* Ba₂NbTiO₆ in P4/mmm, no. 123: LDA (VWN) near-Fermi-level density of states (DOS, window half-width ≈ 0.4 eV) 0.200 states/eV per atom
* VS₂, two-dimensional (2D) nanosheet, 2L, θ = 180°, S atop V: PBE+D3(BJ) total magnetic moment per atom 0.29 μB per atom
* CuCo₂Ge₂ in Pmma, no. 51: DFT-LDA total magnetic moment per atom 0.00 μB per atom
* HfFeNi in Imma, no. 74, m/n superlattice, m = 1, n = 1: MACE-MPA-0 (machine-learned potential) polycrystalline shear modulus in the Voigt-Reuss-Hill approximation 69.70 GPa, Hill-averaged Young's modulus 183.2 GPa, ω_max(Γ) of the simulation cell 322.9 cm-1, ν (Hill average) 0.314, polycrystalline longitudinal sound velocity 4.724 km s⁻¹, speed of sound (shear waves, polycrystal) 2.460 km s⁻¹
* InTe, two-dimensional (2D) nanosheet: PBE+D3 ionisation energy 5.46 eV
* SnMgGe₂N₄ in Cm, no. 8: r2SCAN meta-GGA unit-cell edge length a 8.960 Å, b 5.598 Å, c-axis length 5.119 Å, ρ 5.318 g/cc, average nearest-neighbor distance ⟨dNN⟩ 1.909 Å, conventional unit cell angle β 123.1 °
* NbWMo₆ in Pmmm, no. 47, m/n superlattice, m = 2, n = 2: DFT (PBE) ρ 11.03 g/cc, average nearest-neighbor distance ⟨dNN⟩ 2.737 Å, unit-cell edge length a 3.175 Å, b 6.356 Å, c-axis length 12.72 Å, average distance from W to its 8 nearest neighbors 2.749 Å
* NbSSe, sheet, two layers, parallel, Se over a hollow: PBE+D3(BJ) (remark: doubtful) work function φ 5.85 eV
* LaScTa₂O₈ in I4̄, no. 82: DFT (PBEsol) electron effective mass 3.49 m0
* NaCl: DFT (PBE) electron effective mass 0.40 m0
* TaNbCN in P3m1, no. 156, m/n superlattice, m = 4, n = 4: MACE-MPA-0 (machine-learned potential) average volume per atom 11.3 A^3/atom
* HfZrTi₂Si₂Ge₂ in Pm, no. 6, m/n superlattice, m = 2, n = 2: DFT (PBEsol) formation energy from the elements -0.82 eV/atom
* TiSe₂, two-dimensional (2D) nanosheet, 2L, θ = 180°, Se atop Ti: WC conduction band minimum below the vacuum level 5.72 eV
* PtS₂, two-dimensional (2D) nanosheet, 180°-twisted bilayer with S directly above non-interfacial S: DFT-LDA calculated VBM–CBM gap 0.92 eV
* Mo2W2SeTe7 in Pm, 1 + 1 superlattice: rev-vdW-DF2 (remark: doubtful) hole effective mass (harmonic mean over directions) 1.646 m0
* WSSe, two-dimensional (2D) nanosheet, bilayer, parallel stacking, Se above a hollow site: vdW-DF calculated minimum direct band gap 0.929 eV